We ran r²SCAN on the (130) Ni2PdP surface [Cmcm, no. 63] (no spin) and found that its γ_surf is 1.55 J/m².

We ran the RPA on the spins' coupling (on r2SCAN+U's orbitals) on cryolite-type Na3CuF6 [P21/c] (remark: too small to rank the orders) and found that its E_AFM − EFM (RPA) is 1 meV per magnetic atom.

We ran r²SCAN on trigonal dititanium carbide [R-3m, no. 166] and found that its ħω_p (minimum over directions) is 2.98 eV, its highest Drude plasma frequency along any direction is 4.08 eV, its plasma energy along the a direction is 4.08 eV, its unscreened plasma frequency along b is 4.08 eV, its plasma frequency along the c axis is 2.98 eV and its r.m.s. velocity on the Fermi surface is 3.23 10⁵ m/s.

When pyrite-type MgSe2 is calculated with HSE06, the calculated direct band gap is 2.83 eV.